crystal & case & functional & remark & thermochemical threshold energy at 0 K [eV] \\
\hline
gas-phase ion-pair formation e⁻ + SiMe2Cl2 → SiMe2Cl⁺ + Cl⁻ + e⁻ & - & PBE0-D3(BJ)//ωB97X-D3(BJ) & not checked against measurements & 8.06 \\
gas-phase dissociative ionization e⁻ + 2-C5F8 → CF3CCCF2CF2⁺ + F + 2 e⁻ & parent molecule: octafluoro-2-pentyne & PBE0-D3(BJ)//ωB97X-D3(BJ) & - & 14.07 \\
formation of a rearranged HSCHCH$_{2}$SH⁺ ion via e⁻ + HSCH$_{2}$CH$_{2}$SH → HSCHCH$_{2}$SH⁺ + H + 2e⁻ in the gas phase & parent molecule: 1,2-ethanedithiol & r²SCAN-D4//ωB97X-D3(BJ) & not checked against measurements & 10.65 \\
gas-phase ion-pair formation e⁻ + SnMe3(SMe) → SnMe2(SMe)⁺ + CH3⁻ + e⁻ & - & B2GP-PLYP-D3(BJ)//ωB97X-D3(BJ) & not checked against measurements & 9.15 \\